Calculated properties

the 2D heterostructure MoSTe/MoTeSe was studied in r2SCAN+rVV10 with HSE06 band edges, where its electron barrier from MoTeSe into MoSTe equals 0.826 eV.
the 2D heterostructure WSeTe/PdSe2 was studied in r2SCAN+rVV10 with HSE06 band edges, where its electron barrier from PdSe2 into WSeTe equals 0.418 eV.
SnSe2 on CdI2 was studied in r2SCAN+rVV10 with HSE06 band edges, where its electron barrier from CdI2 into SnSe2 equals -1.486 eV.
Within r2SCAN+rVV10 with HSE06 band edges, the 2D heterostructure MoSeTe/CdI2 is found to have an electron barrier from CdI2 into MoSeTe of 0.162 eV.